First-principles data

formula; symmetry; case; functional; remark; result
AuAl; P2₁/m, no. 11; O–vacancy defect pair (Oᵢ–V(Al)), Al vacancy at Wyckoff 2e, nearest Au neighbor at 2.59 Å, β = 92°; r2SCAN + defect scattering theory; "not checked against measurements; only metastable, as the same atoms are lower as a pair"; "orientationally averaged specific residual resistivity (dilute limit) 29.3 μΩ cm per at.%; Δρ0,a/c in the dilute limit 43.5 μΩ cm per at.%; b-axis residual resistivity per atomic percent in the dilute limit 28.3 μΩ cm per at.%; specific residual resistivity along the c axis (dilute limit) 15.9 μΩ cm per at.%"
cobalt disilicide; Fm3̄m, no. 225; added Pt atom, kick-out configuration on an Co site; RPBE + defect scattering theory; "not checked against measurements; less reliable, as a host atom has left its site; probably only metastable against splitting into two defects"; residual resistivity per atomic percent in the dilute limit 9.14 μΩ cm per at.%
CuAl; C2/m; Cl at a vacancy of Al near Al on Cu's site, replacing one 2a Cu atom, cell with β = 125°; LAK + defect scattering theory; not checked against measurements; orientationally averaged specific residual resistivity (dilute limit) 17.7 μΩ cm per at.%